DFT results

We ran DFT (r2SCAN) on AgZn2In2 in P4/mbm and found that its worst-axis resistivity scaling figure of merit ρ$_{0}$ × λ is 11.4 ×10⁻¹⁶ Ω m².
We ran DFT (r2SCAN) on Cu$_{2}$Sc$_{3}$Y in Pmc2$_{1}$ and found that its worst-axis resistivity scaling figure of merit ρ$_{0}$ × λ is 46.8 ×10⁻¹⁶ Ω m² and its transport spin polarization P$_{t}$ is 1 %.
When UTeS in Pnma is calculated with DFT (r2SCAN), the worst-axis resistivity scaling figure of merit ρ$_{0}$ × λ is 523 ×10⁻¹⁶ Ω m².
We ran DFT (r2SCAN) on Ni$_{12}$Mn$_{3}$Ta in P4/mmm and found that its worst-axis resistivity scaling figure of merit ρ$_{0}$ × λ is 22.7 ×10⁻¹⁶ Ω m² and its transport spin polarization P$_{t}$ is 18 %.
When Zr4NbFe5 in P4/mmm is calculated with DFT (r2SCAN), the worst-axis resistivity scaling figure of merit ρ$_{0}$ × λ is 25.0 ×10⁻¹⁶ Ω m².
When RbNiVS3 in P21/m is calculated with DFT (r2SCAN), the worst-axis resistivity scaling figure of merit ρ$_{0}$ × λ is 301 ×10⁻¹⁶ Ω m² and the transport spin polarization P$_{t}$ is 13 %.
We ran DFT (r2SCAN) on Bi$_{2}$Sc$_{4}$PSe in P2/m and found that its worst-axis resistivity scaling figure of merit ρ$_{0}$ × λ is 31.6 ×10⁻¹⁶ Ω m².
When NiCu5Au4 in P4/mmm is calculated with DFT (r2SCAN), the worst-axis resistivity scaling figure of merit ρ$_{0}$ × λ is 11.2 ×10⁻¹⁶ Ω m².
When Au$_{8}$Ba$_{3}$ in Immm is calculated with DFT (r2SCAN), the worst-axis resistivity scaling figure of merit ρ$_{0}$ × λ is 54.4 ×10⁻¹⁶ Ω m².
When YZr2Pb in Cmcm is calculated with DFT (r2SCAN), the worst-axis resistivity scaling figure of merit ρ$_{0}$ × λ is 207 ×10⁻¹⁶ Ω m².
When Pt$_{15}$Mg$_{4}$Sc in P4/mmm is calculated with DFT (r2SCAN), the worst-axis resistivity scaling figure of merit ρ$_{0}$ × λ is 13.3 ×10⁻¹⁶ Ω m².
When In$_{3}$AuSr in I4mm is calculated with DFT (r2SCAN), the worst-axis resistivity scaling figure of merit ρ$_{0}$ × λ is 16.3 ×10⁻¹⁶ Ω m².